detailed balance with unit sticking on rev-vdW-DF2 gives SiCl3F adsorbed on Ni/Si-terminated NiSi(111) (remark: this method missed its lab check on binding energies) a log10 of the desorption rate constant in s⁻¹ (200 °C) of 12.5, a log10 of the desorption rate constant in s⁻¹ (300 °C) of 13.0 and a log10 of the desorption rate constant in s⁻¹ (400 °C) of 13.4.

detailed balance with unit sticking on optB88-vdW//rev-vdW-DF2 gives CH3 adsorbed on Si-terminated IrSi(011) (axes b < a < c) (remark: the same calculation in rev-vdW-DF2 missed its lab check on binding energies) a log10 of the desorption rate constant in s⁻¹ (200 °C) of -10.8, a log10 of the desorption rate constant in s⁻¹ (300 °C) of -6.2 and a log10 of the desorption rate constant in s⁻¹ (400 °C) of -2.9.

detailed balance with unit sticking on r2SCAN+rVV10//rev-vdW-DF2 predicts that CO* on Si-terminated Mo3Si(110) (remark: the same calculation in rev-vdW-DF2 missed its lab check on binding energies) has a log10 of the desorption rate constant in s⁻¹ (200 °C) of -1.8, a log10 of the desorption rate constant in s⁻¹ (300 °C) of 1.2 and a log10 of the desorption rate constant in s⁻¹ (400 °C) of 3.3.

detailed balance with unit sticking on RPBE//rev-vdW-DF2 predicts that CH3CHO on the (10-15) surface of ruthenium (remark: the same calculation in rev-vdW-DF2 missed its lab check on binding energies) has a log10 of the desorption rate constant in s⁻¹ (200 °C) of 8.7, a log10 of the desorption rate constant in s⁻¹ (300 °C) of 10.3 and a log10 of the desorption rate constant in s⁻¹ (400 °C) of 11.3.

detailed balance with unit sticking on optB88-vdW//rev-vdW-DF2 predicts that H2O on the (0001) surface of cobalt (remark: the same calculation in rev-vdW-DF2 missed its lab check on binding energies) has a log10 of the desorption rate constant in s⁻¹ (200 °C) of 10.7, a log10 of the desorption rate constant in s⁻¹ (300 °C) of 11.3 and a log10 of the desorption rate constant in s⁻¹ (400 °C) of 11.7.

detailed balance with unit sticking on RPBE//rev-vdW-DF2 gives Al(C2H5)Cl2 adsorbed on Al/Sc-terminated Al3Sc(111) (remark: the same calculation in rev-vdW-DF2 missed its lab check on binding energies) a log10 of the desorption rate constant in s⁻¹ (200 °C) of 10.2, a log10 of the desorption rate constant in s⁻¹ (300 °C) of 11.4 and a log10 of the desorption rate constant in s⁻¹ (400 °C) of 12.2.

detailed balance with unit sticking on optB88-vdW//rev-vdW-DF2 gives cyclo[C(CHCH3)CHCHCHCH] on the Ni termination of δ-Ni2Si(100) (cell axes b < a < c) (remark: the same calculation in rev-vdW-DF2 missed its lab check on binding energies) a log10 of the desorption rate constant in s⁻¹ (200 °C) of -8.4, a log10 of the desorption rate constant in s⁻¹ (300 °C) of -3.7 and a log10 of the desorption rate constant in s⁻¹ (400 °C) of -0.4.

detailed balance with unit sticking on rev-vdW-DF2 gives SiF2 adsorbed on Ir(211) (remark: this method missed its lab check on binding energies) a log10 of the desorption rate constant in s⁻¹ (200 °C) of -18.0, a log10 of the desorption rate constant in s⁻¹ (300 °C) of -12.0 and a log10 of the desorption rate constant in s⁻¹ (400 °C) of -7.7.

detailed balance with unit sticking on r2SCAN+rVV10//rev-vdW-DF2 predicts that SiI3N(CH3)2 adsorbed on Si-terminated tetragonal MoSi2(112) (remark: the same calculation in rev-vdW-DF2 missed its lab check on binding energies) has a log10 of the desorption rate constant in s⁻¹ (200 °C) of 7.1, a log10 of the desorption rate constant in s⁻¹ (300 °C) of 9.2 and a log10 of the desorption rate constant in s⁻¹ (400 °C) of 10.6.

detailed balance with unit sticking on rev-vdW-DF2 gives CH3 on the (111) surface of molybdenum (remark: this method missed its lab check on binding energies) a log10 of the desorption rate constant in s⁻¹ (200 °C) of -8.8, a log10 of the desorption rate constant in s⁻¹ (300 °C) of -4.5 and a log10 of the desorption rate constant in s⁻¹ (400 °C) of -1.4.

detailed balance with unit sticking on rev-vdW-DF2 predicts that Co(CO)4* on Si-terminated CoSi2(111) (remark: this method missed its lab check on binding energies) has a log10 of the desorption rate constant in s⁻¹ (200 °C) of -0.1, a log10 of the desorption rate constant in s⁻¹ (300 °C) of 3.3 and a log10 of the desorption rate constant in s⁻¹ (400 °C) of 5.6.

detailed balance with unit sticking on rev-vdW-DF2 gives adsorbed SiCl2I2 on Si-terminated tetragonal WSi2(112) (remark: this method missed its lab check on binding energies; an adsorbate has partly split) a log10 of the desorption rate constant in s⁻¹ (200 °C) of -1.2, a log10 of the desorption rate constant in s⁻¹ (300 °C) of 1.8 and a log10 of the desorption rate constant in s⁻¹ (400 °C) of 3.8.